First-principles data

crystal  space group  case  theory  remark  result
polar orthorhombic (Pca21) HfO2 with Y on 12.5% of the cation sites and compensating vacancies on 3.12% of the O sites, with the dopants filling adjacent cation planes in turn, normal to the polar phase's a axis  -  stress-free, Hf28Y4O62 cell  PBEsol  -  unit-cell edge length a 5.234 Å; unit-cell edge b 5.071 Å; c 5.086 Å
non-crystalline Si₄O₅N₂  -  reaction Si-O + H2O → Si-OH + H-O of one molecule with one Si-O bond, attack at the Si of one SiO4 unit, 1.62 Å bond taken as typical, leaving O shared by 2 Si with a bridging angle of 128°  PBE0-D3(BJ) on r2SCAN+rVV10 geometries  a learned potential made the glass; the highest of 2 saddles  theoretical electronic gap of the cell at k = 0 in the transition state (TS) 6.10 eV
β-Si₃N₄  P6₃/m  silicon-on-nitrogen antisite defect neighboring a vacant nitrogen site, charge -1, spin 1/2, on the N site with 3 Si at a mean 1.74 Å and the N site with 3 Si at a mean 1.74 Å, about C1 symmetry, nucleus: Si with 2 N at 1.77 Å and 2 Si at 2.17 to 2.48 Å, 3.1 Å from the atom with the most spin  r2SCAN on HSE06 geometries  this charge is never the stable one  Voronoi spin population of the atom 0.072 electrons
Gd(Hf) substitutional point defect at the 180° domain wall with (100) wall plane in FE orthorhombic Pca2_1 Hf₀.₅Zr₀.₅O₂  -  tetragonal distortion pattern retained, polar layers in registry, alternating (001) cation planes, q = -1, defect at fractional coordinates (0, 0, 0) of the nonpolar parent, 51 Å² of wall per defect  HSE06 on r2SCAN+rVV10 geometries  not checked against measurements; the two domains differ here, though by symmetry they shouldn't; the fixed cell favours places midway through a step; uncorrected for its images' field, which can attract the wall  defect–wall interaction energy, with attraction counted as positive 0.002 eV